Simulation summary

HSE06 on r²SCAN geometries run on amorphous InGaZnO4 (cooled at 270 K/ps), O atom (bonded to 1 In, 1 Ga and 1 Zn; 2.32 Å from the defect) at an O vacancy holding two H (charge 0; as two H on metals; the missing O was bonded to 2 Ga and 1 Zn; nearest metals Zn at 1.8 Å, Ga at 2.0 Å, Ga at 2.2 Å, In at 3.6 Å and Zn at 3.7 Å) (remark: such values missed their lab check; a learned potential made the glass; includes a lasting rearrangement of the glass) finished: quadrupole coupling C_Q of ¹⁷O = -5.89 MHz
rev-vdW-DF2//r²SCAN+rVV10 run on α-cristobalite SiO2(101) with 4.9 single Si-OH groups per nm², reaction Zr-O-H* + HfCl4 → Zr-O-HfCl3* + HCl (next cycle's ligand exchange; following O-H* + ZrCl4 → O-ZrCl3* + HCl and then O-ZrCl3* + H2O → O-ZrCl2(OH)* + HCl and then O-ZrCl2(OH)* + H2O → O-ZrCl(OH)2* + HCl and then O-ZrCl(OH)2* + H2O → O-Zr(OH)3* + HCl; the grafted Zr is bonded to one O and one OH of the surface), 1.63 nm² surface cell (remark: not checked against measurements) finished: adsorption energy before reaction (negative if bound) = -1.75 eV, reaction energy (from the separated reactants to the separated products) = -0.52 eV, reaction energy (from the separated reactants to the separated products, at the best site found) = -0.59 eV, reaction energy (from the separated reactants to the adsorbed products, before desorption) = -0.65 eV, desorption energy of the gaseous product = 0.12 eV